DFT results

| Crystal | Case | Method | Remark | Result |
|---|---|---|---|---|
| t-HfO2 (101) slab in vacuum (P42/nmc, 5 cation layers) | indexed on a 3.6 × 3.6 × 5.2 Å cell, with 1 HF taken up on each face per 45 Å² cell | PBEsol on r2SCAN+rVV10 geometries | not checked against measurements; the bare film is only metastable | binding energy per adsorbed HF relative to the pristine film (negative for favorable binding) -2.265 eV |
| unsupported 4-cation-layer (101) slab cleaved from ferroelectric o-ZrO2 (Pca21) | polar axis c, with 3 H2O taken up on each face and 1 × (H⁺ taken off on the positive face and H⁺ added on the negative face) per 37 Å² cell | HSE06 on r2SCAN+rVV10 geometries | not checked against measurements; the bare film is only metastable | cumulative H2O adsorption energy per cell on the initially bare film (negative if energetically favoured) -7.675 eV |
| unsupported 8-cation-layer (011) slab cleaved from ferroelectric o-Hf0.5Zr0.5O2 (Pca21) | polar axis c, Hf and Zr in alternate planes, with 1 H2O taken up on each face per 37 Å² cell | LDA on r2SCAN+rVV10 geometries | the same calculation in r2SCAN+rVV10 missed its lab check; includes the effect of the field from its faces' net charge; the bare film is only metastable; it may have no barrier to the lower form; only metastable | binding energy per adsorbed H2O relative to the pristine film (negative for favorable binding) -2.143 eV |